Relaxed structures from a DFT study of N on O's site near the interface of SiO2 on the polar faces of Al0.25Ga0.75N

They can include metastable forms and reference structures, such as a clean host or a free molecule. Learned potentials proposed many of the starting structures, and made any amorphous part.

A periodic cell (Al20Ga59H6N76O72Si33, charge -3), relaxed in HSE06:
266
Lattice="11.4786 0 0 -0.4415 11.4701 0 0.8757 -0.6175 24.9292" pbc="T T T"
N 2.347 8.856 0.414
N 8.532 7.188 0.478
N 4.676 11.082 0.604
N 9.45 4.172 0.681
N 6.274 4.896 0.739
N 3.337 5.721 0.732
N 0.209 6.463 0.718
N 5.452 7.943 0.705
N 1.942 0.435 0.842
N 10.815 9.592 0.847
N 10.422 1.144 0.936
N 7.275 1.919 0.875
N 4.179 2.693 0.947
N 1.081 3.406 0.863
N 7.84 10.343 0.86
Ga 4.127 9.318 1.244
Ga 8.068 5.421 1.264
Ga 1.972 7.061 1.289
Ga 10.343 7.734 1.255
Ga 7.262 8.524 1.333
Al 1.12 10.078 1.29
Ga 6.843 0.102 1.388
Ga 3.797 0.853 1.36
Ga 9.064 2.413 1.429
Ga 11.201 4.718 1.365
Al 5.062 6.182 1.398
Al 0.648 1.665 1.471
Ga 5.95 3.181 1.516
Ga 2.838 3.981 1.455
Al 9.542 10.868 1.469
N 8.084 5.469 3.249
N 10.332 7.743 3.228
N 4.161 9.25 3.242
N 1.166 10.006 3.205
N 6.829 0.115 3.327
N 3.782 0.877 3.315
N 0.688 1.663 3.332
N 11.226 4.715 3.303
N 5.058 6.239 3.296
N 2.031 7.039 3.272
N 7.208 8.508 3.276
N 9.504 10.814 3.333
N 9.033 2.43 3.365
N 5.958 3.229 3.425
N 2.865 4.023 3.383
Ga 2.006 0.342 3.916
Al 6.373 5 3.943
Al 3.313 5.779 3.945
Ga 0.228 6.506 3.913
Ga 8.57 7.245 3.914
Al 5.473 8.013 3.898
Al 2.443 8.782 3.911
Ga 10.85 9.52 3.898
Ga 7.715 10.296 3.95
Ga 10.386 1.146 3.956
Ga 7.267 1.901 3.993
Ga 4.174 2.677 3.987
Ga 1.084 3.46 3.976
Ga 9.45 4.239 3.952
Ga 4.63 11.037 3.958
N 6.384 5.002 5.836
N 3.289 5.793 5.849
N 5.472 8.056 5.807
N 2.474 8.77 5.837
N 10.854 9.536 5.85
N 2.001 0.358 5.858
N 10.389 1.14 5.888
N 7.253 1.87 5.925
N 4.168 2.677 5.924
N 1.053 3.469 5.907
N 9.514 4.246 5.899
N 0.268 6.477 5.889
N 8.59 7.272 5.868
N 7.688 10.341 5.904
N 4.659 11.034 5.921
Al 6.824 0.118 6.511
Ga 3.756 0.862 6.529
Ga 0.689 1.645 6.51
Ga 9.048 2.427 6.475
Ga 5.955 3.219 6.513
Ga 2.835 3.998 6.494
Al 11.255 4.732 6.5
Ga 8.142 5.491 6.539
Ga 5.071 6.281 6.542
Al 2 7.035 6.487
Ga 10.376 7.76 6.492
Ga 7.237 8.53 6.519
Al 4.202 9.28 6.503
Ga 1.14 10.049 6.525
Ga 9.504 10.805 6.475
N 6.821 0.147 8.403
N 9.043 2.423 8.393
N 2.863 3.971 8.427
N 11.263 4.714 8.391
N 2.017 7.047 8.402
N 10.358 7.781 8.437
N 4.255 9.264 8.42
N 9.516 10.799 8.412
N 3.727 0.91 8.482
N 0.726 1.604 8.454
N 5.922 3.265 8.465
N 8.092 5.463 8.493
N 5.121 6.288 8.539
N 7.205 8.506 8.484
N 1.167 10.112 8.5
Al 4.166 2.712 8.948
Ga 10.383 1.146 8.977
Ga 7.27 1.948 9.032
Ga 9.487 4.199 9.041
Ga 0.227 6.513 9.02
Ga 7.719 10.312 8.992
Al 2.017 0.39 9.136
Ga 1.097 3.416 9.084
Ga 3.328 5.742 9.092
Ga 8.59 7.26 9.11
Ga 2.502 8.824 9.125
Ga 10.866 9.547 9.088
Ga 4.626 11.067 9.087
Al 6.37 4.991 9.158
Al 5.497 8.048 9.209
N 4.123 2.762 10.768
N 10.356 1.167 10.883
N 7.76 10.322 10.913
N 7.311 1.967 10.986
N 1.042 3.331 11.037
N 9.507 4.131 10.954
N 0.287 6.546 10.956
N 8.623 7.238 11.042
N 2.026 0.412 11.09
N 6.355 4.964 11.122
N 3.265 5.776 11.069
N 2.565 8.799 11.129
N 10.878 9.578 11.056
N 4.623 11.076 11.058
N 5.468 8.109 11.196
Al 1.998 7.058 11.39
Ga 9.516 10.849 11.394
Ga 6.877 0.16 11.514
Ga 3.847 1.029 11.545
Ga 5.85 3.112 11.548
Al 0.585 1.555 11.638
Al 9.072 2.397 11.583
Ga 11.272 4.719 11.55
Ga 8.206 5.421 11.645
Ga 2.812 3.929 11.652
Ga 7.33 8.547 11.664
Ga 5.03 6.267 11.836
Ga 10.397 7.773 11.767
Ga 1.167 10.065 11.767
Al 4.241 9.443 11.988
O 4.983 1.955 12.971
O 11.63 0.923 13.224
H 2.871 3.816 13.174
O 6.992 -0.072 13.276
O 9.262 2.064 13.272
O 11.335 5.086 13.323
H 10.464 7.825 13.292
O 8.629 5.163 13.383
O 7.602 8.889 13.428
O 1.367 9.54 13.501
O 4.896 6.092 13.676
Si 10.218 1.011 14.025
N 4.032 9.901 14.067
Si 7.461 10.351 14.07
O 9.009 11.005 14.054
Si 10.008 5.183 14.199
O 2.87 7.524 14.462
Si 2.544 9.139 14.517
Si 5.028 2.167 14.581
O 6.181 3.326 14.752
Si 3.91 6.352 14.917
O 3.558 2.603 15.113
O 2.879 5.126 15.214
O 9.962 6.5 15.176
O 10.05 3.984 15.278
O 5.367 0.815 15.353
O 6.559 10.218 15.428
Si 4.973 10.65 15.357
O 10.547 1.436 15.553
O 1.015 3.206 15.768
Si 2.564 3.666 15.806
O 7.537 5.59 15.803
Si 6.91 4.078 15.988
O 1.96 9.367 16.025
Si 10.929 2.921 16.069
Si 8.765 6.612 16.226
O 4.751 6.618 16.344
O 8.492 8.209 16.457
O 10.857 9.492 16.529
O 7.945 3.044 16.662
O 4.415 10.348 16.906
O 5.715 4.294 17.06
Si 0.859 9.24 17.173
Si 9.391 9.336 17.204
O 2.889 3.707 17.366
O 8.557 10.717 17.39
O 10.398 2.998 17.622
Si 5.354 5.766 17.62
O 9.229 6.089 17.691
O 0.908 7.778 17.92
Si 8.814 2.917 18.022
O 1.185 10.406 18.27
O 6.7 6.254 18.45
Si 4.627 10.822 18.447
O 6.649 -0.396 18.647
Si 8.211 -0.088 18.664
O 8.489 1.498 18.705
Si 2.984 4.488 18.746
O 4.208 5.554 18.736
O 9.762 8.913 18.729
O 4.319 0.773 18.8
Si 8.199 5.718 18.878
O 8.319 4.099 19.038
O 1.648 5.374 19.004
Si 1.225 6.92 19.268
O 4.14 9.659 19.514
O 3.262 3.265 19.751
Si 1.044 10.963 19.786
Si 3.542 1.678 19.925
O 2.058 0.99 19.992
O 2.482 7.628 19.983
O 8.385 10.718 20.018
Si 9.726 9.832 20.067
O 8.721 6.433 20.225
O 11.397 6.831 20.235
O 10.962 10.869 20.193
Si 3.114 8.984 20.597
O 1.89 10.028 20.785
Si 9.995 7.096 20.985
O 4.459 1.714 21.249
O 9.781 8.692 21.194
O 5.824 -0.329 22.098
O 3.627 8.592 22.094
Si 5.297 1.123 22.488
O 9.995 6.465 22.491
O 6.483 1.948 23.222
O 5.368 4.191 23.234
O 1.583 7.345 23.241
O 6.137 8.642 23.186
O 11.476 4.363 23.271
O 10.297 1.948 23.364
O 8.8 4.078 23.379
O 2.785 4.718 23.354
O 7.402 6.269 23.411
O 1.587 0.872 23.49
O 4.695 6.616 23.547
Si 2.768 8.387 23.496
O 8.254 -0.557 23.571
O 4.149 0.76 23.643
O 8.746 8.351 23.59
O 2.159 9.904 23.607
Ga 6.066 10.382 23.572
O 10.377 10.356 23.603
Ga 7.037 3.698 23.719
Ga 1.233 5.605 23.706
Si 8.951 6.764 23.691
Si 10.249 3.487 23.799
Ga 11.329 0.597 23.897
Si 4.235 5.08 23.871
Si 6.161 7.246 23.871
Si 2.791 -0.02 24.016
Si 8.914 9.872 24.026
H 8.123 1.262 24.781
H 1.992 2.777 24.77
H 11.63 9.067 24.757
H 5.107 2.093 24.86

A periodic cell (Al20Ga59H6N75O73Si33), relaxed in r2SCAN:
266
Lattice="11.4786 0 0 -0.4415 11.4701 0 0.8757 -0.6175 24.9292" pbc="T T T"
N 2.318 8.903 0.433
N 8.512 7.244 0.528
N 4.652 11.132 0.587
N 9.425 4.221 0.689
N 6.26 4.96 0.736
N 3.314 5.784 0.731
N 0.176 6.508 0.716
N 5.446 8.002 0.695
N 1.062 3.464 0.848
N 10.789 9.635 0.848
N 1.918 0.482 0.855
N 10.405 1.193 0.931
N 7.251 1.975 0.861
N 4.162 2.763 0.935
N 7.82 10.396 0.854
Ga 10.322 7.783 1.246
Ga 4.116 9.368 1.211
Ga 6.822 0.156 1.346
Ga 3.78 0.919 1.313
Ga 11.178 4.764 1.345
Ga 8.05 5.465 1.263
Ga 1.94 7.101 1.266
Ga 7.242 8.588 1.323
Al 1.088 10.134 1.284
Ga 9.044 2.458 1.405
Ga 2.815 4.041 1.429
Al 5.044 6.241 1.378
Al 9.521 10.922 1.449
Al 0.628 1.726 1.451
Ga 5.934 3.243 1.494
N 10.318 7.804 3.225
N 4.147 9.311 3.224
N 1.145 10.068 3.202
N 6.814 0.174 3.298
N 3.768 0.944 3.289
N 0.671 1.734 3.319
N 11.211 4.774 3.289
N 8.073 5.529 3.251
N 5.045 6.302 3.282
N 2.012 7.101 3.257
N 7.198 8.567 3.269
N 9.491 10.876 3.321
N 9.014 2.492 3.351
N 5.943 3.291 3.408
N 2.846 4.083 3.362
Ga 1.991 0.415 3.874
Ga 10.368 1.214 3.925
Ga 9.438 4.3 3.932
Al 6.358 5.061 3.925
Al 3.3 5.836 3.912
Ga 0.21 6.563 3.882
Ga 8.558 7.303 3.898
Al 5.464 8.071 3.874
Al 2.426 8.845 3.886
Ga 10.83 9.582 3.874
Ga 7.702 10.359 3.91
Ga 4.614 11.106 3.918
Ga 7.246 1.962 3.959
Ga 4.157 2.748 3.955
Ga 1.072 3.529 3.957
N 1.989 0.439 5.822
N 6.373 5.069 5.822
N 3.278 5.859 5.816
N 5.47 8.118 5.792
N 2.462 8.839 5.817
N 10.836 9.601 5.827
N 10.371 1.219 5.862
N 7.236 1.94 5.894
N 4.154 2.763 5.899
N 1.046 3.558 5.891
N 9.505 4.325 5.882
N 0.252 6.545 5.855
N 8.584 7.337 5.851
N 7.675 10.406 5.862
N 4.651 11.108 5.892
Ga 9.024 2.512 6.436
Al 1.983 7.087 6.445
Ga 9.483 10.88 6.422
Al 6.828 0.188 6.472
Ga 3.75 0.951 6.469
Ga 0.676 1.736 6.457
Ga 5.946 3.287 6.494
Ga 2.824 4.082 6.495
Al 11.244 4.812 6.497
Ga 8.128 5.558 6.526
Ga 5.049 6.333 6.516
Ga 10.372 7.815 6.467
Ga 7.244 8.603 6.487
Al 4.2 9.351 6.458
Ga 1.122 10.13 6.46
N 9.018 2.518 8.348
N 2.001 7.095 8.344
N 6.844 0.215 8.369
N 3.73 1.013 8.427
N 0.721 1.706 8.397
N 2.856 4.071 8.44
N 11.26 4.808 8.397
N 10.366 7.832 8.412
N 4.263 9.335 8.383
N 1.145 10.209 8.443
N 9.501 10.886 8.355
N 5.92 3.33 8.451
N 8.084 5.539 8.481
N 5.102 6.332 8.507
N 7.237 8.586 8.454
Ga 10.366 1.247 8.887
Al 4.163 2.813 8.944
Al 2.017 0.509 9.025
Ga 7.268 2.017 9.023
Ga 9.483 4.278 9.039
Ga 2.461 8.857 8.957
Ga 10.819 9.615 8.988
Ga 7.737 10.392 9.009
Ga 4.637 11.18 8.977
Ga 1.087 3.504 9.086
Al 6.365 5.054 9.149
Ga 0.251 6.598 9.083
Ga 8.604 7.32 9.104
Al 5.536 8.074 9.097
Ga 3.297 5.851 9.16
N 10.34 1.302 10.76
N 4.123 2.858 10.775
N 2.511 8.909 10.925
N 7.824 10.411 10.949
N 2.025 0.53 11.024
N 7.301 2.015 10.985
N 9.502 4.204 10.951
N 0.325 6.655 11.017
N 8.633 7.302 11.04
N 10.864 9.635 10.954
N 4.632 11.169 10.956
N 1.035 3.389 11.054
N 6.356 5.028 11.124
N 3.232 5.917 11.14
N 5.509 8.125 11.062
Ga 1.153 10.169 11.308
Al 4.234 9.419 11.352
Ga 9.611 11.002 11.414
Ga 3.877 1.123 11.512
Ga 6.898 0.213 11.56
Al 0.519 1.593 11.575
Al 9.064 2.462 11.563
Ga 5.858 3.177 11.558
Ga 11.274 4.813 11.552
Ga 2.799 4.036 11.685
Ga 8.21 5.486 11.676
Ga 7.356 8.62 11.661
Al 1.993 7.24 11.778
Ga 10.4 7.835 11.778
Ga 5.026 6.302 11.882
O 11.306 0.434 12.941
O 5.039 1.934 12.969
O 9.219 1.941 13.222
H 2.891 3.863 13.192
O 6.778 -0.228 13.283
O 11.338 5.111 13.331
H 10.437 8.039 13.296
O 8.626 5.138 13.397
O 2.144 8.067 13.366
O 7.483 8.816 13.452
O 4.985 6.213 13.73
Si 10.081 0.832 14.021
Si 10.01 5.119 14.226
Si 7.254 10.246 14.153
O 8.74 10.97 14.322
O 3.737 9.958 14.518
Si 5.049 2.093 14.606
Si 2.693 8.682 14.768
O 6.228 3.19 14.898
O 3.56 2.544 15.031
O 10.084 3.833 15.206
O 3.073 5.104 15.221
Si 4.285 6.203 15.192
O 9.979 6.388 15.251
O 5.305 0.739 15.411
O 10.803 1.345 15.36
O 3.583 7.608 15.537
O 6.319 10.034 15.479
Si 4.807 10.611 15.623
O 1.108 3.265 15.696
Si 2.669 3.653 15.796
O 1.553 9.192 15.787
Si 11.057 2.828 15.977
O 7.716 5.217 15.99
Si 7.072 3.722 16.187
Si 8.82 6.378 16.362
O 5.231 6.046 16.515
O 8.35 7.934 16.546
O 10.651 9.348 16.604
O 8.159 2.633 16.678
O 4.278 10.34 17.134
Si 0.693 9.147 17.152
O 3.057 3.611 17.341
Si 9.206 9.099 17.29
O 6.029 3.805 17.432
O 10.608 2.768 17.545
O 8.338 10.455 17.469
O 9.42 5.941 17.806
Si 5.625 5.304 17.909
Si 9.057 2.623 18.045
O 0.875 7.748 17.981
O 1.125 10.361 18.17
Si 4.57 10.871 18.647
O 6.921 5.893 18.72
O 6.583 -0.275 18.772
Si 8.178 -0.252 18.786
O 8.774 1.244 18.814
Si 3.007 4.364 18.754
O 1.727 5.348 18.842
O 9.611 8.655 18.799
O 4.225 0.801 18.909
O 4.371 5.235 18.921
Si 8.47 5.441 19.019
O 8.629 3.824 19.057
Si 1.324 6.856 19.267
O 4.124 9.713 19.703
Si 0.938 10.801 19.738
O 2.944 3.15 19.794
O 2.656 7.495 19.933
Si 3.377 1.618 20.036
O 1.974 0.785 20.119
Si 9.652 9.626 20.1
O 8.263 10.448 20.124
O 10.839 10.727 20.078
O 8.99 6.117 20.386
O 11.602 6.726 20.371
Si 3.071 8.896 20.628
O 1.693 9.749 20.706
Si 10.181 6.954 21.095
O 4.328 1.773 21.339
O 9.872 8.537 21.254
O 5.794 -0.268 22.067
O 3.571 8.594 22.151
Si 5.259 1.174 22.504
O 10.142 6.454 22.666
O 6.467 1.982 23.237
O 6.143 8.691 23.162
O 5.336 4.201 23.257
O 11.518 4.29 23.29
O 2.759 4.797 23.349
O 1.497 7.398 23.292
O 10.212 1.949 23.403
O 8.792 4.122 23.38
O 7.426 6.307 23.417
O 1.575 0.944 23.502
O 4.718 6.651 23.542
Si 2.691 8.431 23.524
Ga 6.05 10.432 23.523
O 8.237 -0.508 23.569
O 8.749 8.383 23.599
O 2.088 9.951 23.623
O 10.372 10.39 23.594
O 4.155 0.759 23.697
Ga 7.026 3.743 23.697
Ga 1.178 5.637 23.685
Si 8.975 6.802 23.728
Si 10.227 3.5 23.8
Si 6.176 7.293 23.846
Ga 11.313 0.634 23.875
Si 4.216 5.133 23.858
Si 2.763 0.025 24.024
Si 8.9 9.915 24.008
H 8.106 1.326 24.764
H 5.101 2.179 24.847
H 1.964 2.845 24.751
H 11.605 9.1 24.755
